Mg₃La₂Pd₂(100) slab (space group C2/m), film 14.4 angstroms in thickness by rev-vdW-DF2 → average DOS within approximately ±0.2 eV of the Fermi level 0.690 states/eV per atom
MgZn₂Al₂(100) slab (space group I4/mmm), film 11.6 angstroms in thickness by HSE06 (remark: doubtful) → average DOS within approximately ±0.2 eV of the Fermi level 0.333 states/eV per atom
Ti₂MoGe₂Si₄(001) slab (space group C222), film 19.6 angstroms in thickness by r2SCAN → average DOS within approximately ±0.2 eV of the Fermi level 0.527 states/eV per atom
Sc₂HfZn₆ (space group P6/mmm) by PBEsol → average DOS within approximately ±0.2 eV of the Fermi level 0.716 states/eV per atom, Hill-averaged shear modulus G_H 65.23 GPa, E_VRH 160.4 GPa, single-crystal elastic constant C11 211.2 GPa, single-crystal elastic constant C12 50.16 GPa, single-crystal elastic constant C13 61.32 GPa
Y₃AlSe₂(001) slab (space group Immm), film 6.3 angstroms in thickness by PBEsol (remark: doubtful) → average DOS within approximately ±0.2 eV of the Fermi level 0.533 states/eV per atom
Mg₄GaSn(101) slab (space group P4/mmm), film 15.2 angstroms in thickness by HSE06 (remark: doubtful) → average DOS within approximately ±0.2 eV of the Fermi level 0.309 states/eV per atom
SrZnGa2 (space group Cmcm), (001) surface, 13.4 Å film by r2SCAN+SOC → average DOS within approximately ±0.2 eV of the Fermi level 0.436 states/eV per atom
ordered Hf₀.₇₅Ti₀.₂₅P(112̄0) slab (space group P3m1), film 7.2 angstroms in thickness by HSE06 → average DOS within approximately ±0.2 eV of the Fermi level 0.421 states/eV per atom
HfTiS₂Se₂ (space group C2/m), free-standing 2D crystal, 4L by LDA → average DOS within approximately ±0.2 eV of the Fermi level 0.132 states/eV per atom
Sc₆GeTe₅(010) slab (space group C2/m), film 18.3 angstroms in thickness by r2SCAN → average DOS within approximately ±0.2 eV of the Fermi level 0.658 states/eV per atom
MgPt₂Al (space group I4/mmm) by LDA → average DOS within approximately ±0.2 eV of the Fermi level 0.267 states/eV per atom, average electron speed at the Fermi level 9.085 10⁵ m/s
Co₃Al(110) slab (space group Fm3̄m), film 4.0 angstroms in thickness by PBEsol → average DOS within approximately ±0.2 eV of the Fermi level 1.182 states/eV per atom, spin polarization near E_F -55.24 %, largest on-site spin moment 1.785 μB
NaMoF₆(001) slab (space group Fm3̄m), film 12.6 angstroms in thickness by SOGGA → average DOS within approximately ±0.2 eV of the Fermi level 0.891 states/eV per atom, spin polarization near E_F 99.95 %, largest on-site spin moment 0.891 μB
Ba₂CaTaO₆ (space group C2/m) by WC → average DOS within approximately ±0.2 eV of the Fermi level 0.930 states/eV per atom
NbSiSe (space group P4/nmm) by rVV10 → average DOS within approximately ±0.2 eV of the Fermi level 0.454 states/eV per atom, Hill-averaged shear modulus G_H 35.56 GPa, E_VRH 89.94 GPa, single-crystal elastic constant C11 213.1 GPa, single-crystal elastic constant C12 53.13 GPa, single-crystal elastic constant C13 27.25 GPa
ZrMoTe₄ (space group Cm), free-standing 2D crystal, 2L by rVV10 (remark: doubtful: the average over energy may be far from the value at the Fermi level itself, and can even change the other way) → average DOS within approximately ±0.2 eV of the Fermi level 0.703 states/eV per atom